Calculated properties

[HSE06] MgP2O6 (space group C2/c): calculated band gap E_g = 7.7 eV